Calculated properties

With r²SCAN+rVV10, we obtain for the reaction Hf* + 4 Cl* + 4 NH3(g) → Hf vacancy + Hf(NH2)4(g) + 4 HCl(g) at a top Hf atom (originally bonded to 4 O and 3 Cl) on Cl-terminated m-HfO2(-111) (9.2 Cl nm⁻²) (1.31 nm² slab cell) (remark: this method missed its lab check on which materials etch; includes the strain of a crowded layer; may include a rearrangement of the surface) an overall reaction energy, normalized per atom removed of 5.79 eV.
Calculations on a Ca_Mo center in 2H-MoS2 in P63/mmc with HSE06 hybrid DFT (remark: the carriers may be the host's own) yield a (2−/−) double acceptor level below the conduction band of 0.57 eV.
With r2SCAN meta-GGA, we obtain for cubic BeSe in F-43m (under [110] uniaxial tensile stress) a Cauchy stress at 15% tensile strain of 13.5 GPa, a Cauchy stress at 17.5% tensile strain of 14.4 GPa, a Cauchy stress at 20% tensile strain of 15.0 GPa, a Cauchy stress at 22.5% tensile strain of 15.4 GPa, a Cauchy stress at 25% tensile strain of 15.5 GPa and a Cauchy stress at 27.5% tensile strain of 15.5 GPa.
Calculations on an ordered monolayer of the phosphonic acid C10H6F17O3P (R-PO(OH)2 → RPO3* + H2, R = 1H,1H,2H,2H-perfluorodecyl) on bare Ag(111) surface with r²SCAN+rVV10 on rev-vdW-DF2 geometries (remark: not checked against measurements; a small difference, which magnifies errors) yield a reaction energy per additional molecule as coverage goes from 2.32 to 2.78 nm⁻² (negative if favourable) of -1.6 eV and a reaction energy per additional molecule as coverage goes from 2.78 to 3.47 nm⁻² (negative if favourable) of -0.9 eV.